DFT results

Task: estimate the PET-OMat-S (machine-learned potential) result for KLiTe2Zn in I-4m2, tetragonal.
Answer: shear modulus (Hill average) 8.27 GPa, Young's modulus (Hill average) 21.80 GPa, elastic constant C11 48.17 GPa, elastic constant C12 5.55 GPa, elastic constant C13 9.92 GPa and elastic constant C33 33.54 GPa

Task: estimate the PET-MAD-S 1.6+D3(BJ) (machine-learned potential) result for GaAlSb2 in Pmc21.
Answer: shear modulus (Hill average) 28.76 GPa, Young's modulus (Hill average) 72.94 GPa, Poisson's ratio (Hill average) 0.268, Vickers hardness (empirical estimate) 4.343 GPa, longitudinal speed of sound in a polycrystal 4.299 km/s and transverse speed of sound in a polycrystal 2.420 km/s
As measured, Al0.5Ga0.5Sb (alloy, F-43m) has a Knoop hardness of 335 kgf/mm² (polycrystal).

Task: estimate the MACE-MPA-0 (machine-learned potential) result for AuCa2Cu in P4/mmm, tetragonal.
Answer: shear modulus (Hill average) 22.36 GPa, Young's modulus (Hill average) 57.00 GPa, elastic constant C11 71.88 GPa, elastic constant C12 24.89 GPa, elastic constant C13 28.12 GPa and elastic constant C33 73.21 GPa

Q: What does SevenNet-l3i5 (machine-learned potential) give for CuGaS2 in P63/mmc?
A: The shear modulus (Hill average) is 17.18 GPa, the Young's modulus (Hill average) is 47.45 GPa, the elastic constant C11 is 75.64 GPa, the elastic constant C12 is 37.49 GPa, the elastic constant C13 is 46.49 GPa and the elastic constant C33 is 277.5 GPa.

Task: estimate the PET-OMat-S (machine-learned potential) result for As4MgSn2Zn in I-4, tetragonal.
Answer: shear modulus (Hill average) 24.04 GPa, Young's modulus (Hill average) 62.06 GPa, elastic constant C11 68.40 GPa, elastic constant C12 38.95 GPa, elastic constant C13 39.47 GPa and elastic constant C33 72.21 GPa

Task: estimate the PET-MAD-S 1.6 (machine-learned potential) result for CsLiHgTe2 in Cmme.
Answer: shear modulus (Hill average) 7.60 GPa, Young's modulus (Hill average) 19.32 GPa, Poisson's ratio (Hill average) 0.271, longitudinal speed of sound in a polycrystal 2.129 km/s, transverse speed of sound in a polycrystal 1.192 km/s and elastic Debye temperature 118.6 K

Task: estimate the PET-OMat-S (machine-learned potential) result for Ag2Al2Cu2IrNi in P-4m2, tetragonal.
Answer: shear modulus (Hill average) 34.55 GPa, Young's modulus (Hill average) 95.80 GPa, elastic constant C11 179.6 GPa, elastic constant C12 105.5 GPa, elastic constant C13 133.4 GPa and elastic constant C33 162.6 GPa

Task: estimate the SevenNet-0 (machine-learned potential) result for LaMg2NbO6 in R3, rhombohedral.
Answer: shear modulus (Hill average) 51.98 GPa, Young's modulus (Hill average) 135.1 GPa, elastic constant C11 206.6 GPa, elastic constant C12 94.11 GPa, elastic constant C13 64.98 GPa and elastic constant C33 164.8 GPa

Task: estimate the GGA-PBEsol result for Hf3MoRu2 in P4/mmm, tetragonal.
Answer: shear modulus (Hill average) 87.24 GPa, Young's modulus (Hill average) 228.3 GPa, elastic constant C11 326.0 GPa, elastic constant C12 147.8 GPa, elastic constant C13 123.6 GPa and elastic constant C33 344.8 GPa

Task: estimate the SevenNet-0 (machine-learned potential) result for Al4N2PSb in Pm, monoclinic.
Answer: shear modulus (Hill average) 32.68 GPa, Young's modulus (Hill average) 87.50 GPa, Poisson's ratio (Hill average) 0.339, longitudinal speed of sound in a polycrystal 5.964 km/s, transverse speed of sound in a polycrystal 2.946 km/s and elastic Debye temperature 391.5 K

Q: What does PET-OMat-S (machine-learned potential) give for Ga3NiRh2Zr3 in P-62m, hexagonal?
A: The shear modulus (Hill average) is 55.82 GPa, the Young's modulus (Hill average) is 147.9 GPa, the elastic constant C11 is 210.7 GPa, the elastic constant C12 is 87.42 GPa, the elastic constant C13 is 124.3 GPa and the elastic constant C33 is 170.4 GPa.

Q: What does GGA-PBEsol give for Ag2In2S3Se in C2?
A: The shear modulus (Hill average) is 15.72 GPa, the Young's modulus (Hill average) is 43.37 GPa, the Poisson's ratio (Hill average) is 0.379, the longitudinal speed of sound in a polycrystal is 3.933 km/s and the transverse speed of sound in a polycrystal is 1.734 km/s.

Task: estimate the MACE-MPA-0 (machine-learned potential) result for TiHfW2N4 in Pmm2.
Answer: shear modulus (Hill average) 137.6 GPa, Young's modulus (Hill average) 361.8 GPa, Poisson's ratio (Hill average) 0.314, longitudinal speed of sound in a polycrystal 6.242 km/s, transverse speed of sound in a polycrystal 3.249 km/s and elastic Debye temperature 496.7 K

Task: estimate the GGA-PBEsol result for BaSr3Au4Sb4 in C2/m.
Answer: shear modulus (Hill average) 29.72 GPa, Young's modulus (Hill average) 75.17 GPa, Poisson's ratio (Hill average) 0.265, longitudinal speed of sound in a polycrystal 3.347 km/s, transverse speed of sound in a polycrystal 1.894 km/s and elastic Debye temperature 206.6 K

Q: What does GGA-PBEsol give for AsAuCa in P63mc, hexagonal?
A: The shear modulus (Hill average) is 33.24 GPa, the Young's modulus (Hill average) is 85.08 GPa, the elastic constant C11 is 161.1 GPa, the elastic constant C12 is 87.95 GPa, the elastic constant C13 is 28.41 GPa and the elastic constant C33 is 63.13 GPa.

Task: estimate the Stillinger-Weber (force field) result for Cd2Hg2Te5Zn in Cm, monoclinic.
Answer: shear modulus (Hill average) 17.60 GPa, Young's modulus (Hill average) 46.65 GPa, Poisson's ratio (Hill average) 0.325, longitudinal speed of sound in a polycrystal 3.170 km/s, transverse speed of sound in a polycrystal 1.614 km/s and elastic Debye temperature 168.4 K